DFT results

formula & case & method & remark & mean initial-state ΔEB(O 1s) relative to the same atoms with no defect [eV] \\
\hline
a-InGaZnO4 (cooling rate 3 K/ps) & 11 non-hydroxyl O atoms (those within 4 Å of the defect) at interstitial H (charge -1; as a hydroxyl; nearest metals Ga at 2.4 Å, Zn at 2.5 Å, Ga at 2.5 Å, Zn at 2.7 Å and Zn at 2.8 Å) & r2SCAN meta-GGA & not checked against measurements; a learned potential made the glass; it may ionize in a larger cell; metals trap two of the electrons, and in HSE06 such forms are almost never as stable as charge +1; includes a lasting rearrangement of the glass; without the cell's charged background, about 0.2 eV higher per unit of positive charge & -0.14 \\
amorphous indium-zinc oxide (1:3 In:Zn) & 11 O atoms (those within 4 Å of the defect) at an O vacancy (charge +2; the missing O was bonded to 1 In and 4 Zn; nearest metals Zn at 2.0 Å, Zn at 2.0 Å, In at 2.3 Å, Zn at 2.8 Å and Zn at 2.9 Å) & r2SCAN meta-GGA & not checked against measurements; a learned potential made the glass; without the cell's charged background, about 0.2 eV higher per unit of positive charge & 0.16 \\
amorphous gallium-zinc oxide (1:5 Ga:Zn) & 15 O atoms (those within 4 Å of the defect) at an O vacancy holding one H (charge -1; as H on metal; the missing O was bonded to 4 Zn; nearest metals Zn at 1.4 Å, Zn at 1.6 Å, Zn at 1.8 Å, Zn at 2.2 Å and Zn at 3.6 Å) & r2SCAN meta-GGA & not checked against measurements; a learned potential made the glass; metals trap two of the electrons, and in HSE06 such forms are almost never as stable as charge +1; without the cell's charged background, about 0.2 eV higher per unit of positive charge & -0.09 \\
amorphous indium-gallium oxide (3:1 In:Ga) & 13 O atoms (those within 4 Å of the defect) at an O vacancy (charge 0; the missing O was bonded to 3 In; nearest metals In at 1.7 Å, In at 2.0 Å, In at 2.1 Å, In at 3.7 Å and In at 3.7 Å) & r2SCAN meta-GGA & not checked against measurements; a learned potential made the glass; the structure isn't a minimum in HSE06; it may ionize in a larger cell & 0.11 \\